DFT results

- amorphous InGaZnO4 of low density (5.24 g/cm³), O atom (bonded to 1 In, 2 Ga and 1 Zn; 2.80 Å from the defect) at an O vacancy (charge 0; the missing O was bonded to 1 In and 2 Zn; nearest metals In at 1.7 Å, Zn at 1.7 Å, Zn at 2.9 Å, Ga at 3.1 Å and Ga at 3.3 Å): LAK on r²SCAN geometries (remark: such values missed their lab check; a learned potential made the glass) ¹⁷O quadrupolar coupling constant C_Q -3.17 MHz